Computed values

Q: What does PBEsol on HSE06 geometries give for an O vacancy (charge 0; 5.8 Å into the amorphous SiO2 from the interface; nearest its centre are Si at 1.2 Å, Si at 1.3 Å and O at 2.1 Å) in a stack of interface model of orthorhombic Hf0.5Zr0.5O2(100) on a-SiO2 (remark: atoms' shifts narrowly missed their lab check; one small model of the interface; the alloy is an ordered stand-in)?
A: The initial-state O 1s binding-energy shift caused by the defect (mean over 2 atoms 2.6 Å from the defect's centre) is -0.08 eV, the initial-state Si 2p binding-energy shift caused by the defect (one atom 3.0 Å from the defect's centre) is 0.00 eV, the initial-state O 1s binding-energy shift caused by the defect (one atom 3.0 Å from the defect's centre) is 0.03 eV, the initial-state O 1s binding-energy shift caused by the defect (one atom 3.6 Å from the defect's centre) is -0.04 eV, the initial-state Si 2p binding-energy shift caused by the defect (one atom 3.7 Å from the defect's centre) is 0.11 eV and the initial-state Si 2p binding-energy shift caused by the defect (one atom 3.8 Å from the defect's centre, the 3rd highest in value of 3 sorts there) is -0.10 eV.

Q: What does PBEsol on HSE06 geometries give for a Ga vacancy with added H (charge +2; spin moment 2 μB; 2.2 Å into the amorphous InGaZnO4 from the interface; nearest its centre are H at 0.4 Å, O at 1.3 Å and O at 1.8 Å) in a stack of a-SiO2-coated a-InGaZnO4 (model structure 2) (remark: atoms' shifts narrowly missed their lab check; one small model of the interface; includes a wider rearrangement of the stack; atoms move off their sites)?
A: The initial-state O 1s binding-energy shift caused by the defect (one atom 3.0 Å from the defect's centre) is 0.42 eV, the initial-state Ga 2p binding-energy shift caused by the defect (one atom 3.0 Å from the defect's centre) is 0.68 eV, the initial-state Zn 2p binding-energy shift caused by the defect (one atom 3.1 Å from the defect's centre) is -0.17 eV, the initial-state In 3d binding-energy shift caused by the defect (one atom 3.3 Å from the defect's centre) is 0.89 eV, the initial-state Ga 2p binding-energy shift caused by the defect (one atom 3.3 Å from the defect's centre) is 0.25 eV and the initial-state Zn 2p binding-energy shift caused by the defect (one atom 3.4 Å from the defect's centre) is 0.31 eV.

Task: estimate the PBEsol on HSE06 geometries result for Sn on Ga's site with added F (charge 0; 2.8 Å into the amorphous InGaZnO4 from the interface; nearest its centre are O at 1.5 Å, Ga at 1.7 Å and O at 1.8 Å) in a stack of amorphous InGaZnO4 capped with amorphous Al2O3 (remark: atoms' shifts narrowly missed their lab check; one small model of the interface; includes a wider rearrangement of the stack).
Answer: initial-state O 1s binding-energy shift caused by the defect (one atom 4.0 Å from the defect's centre) -0.04 eV, initial-state O 1s binding-energy shift caused by the defect (one atom 4.2 Å from the defect's centre) -0.09 eV, initial-state Ga 2p binding-energy shift caused by the defect (one atom 4.2 Å from the defect's centre) 0.42 eV, initial-state Ga 2p binding-energy shift caused by the defect (one atom 4.3 Å from the defect's centre) -0.11 eV and initial-state Ga 2p binding-energy shift caused by the defect (one atom 4.4 Å from the defect's centre) -0.10 eV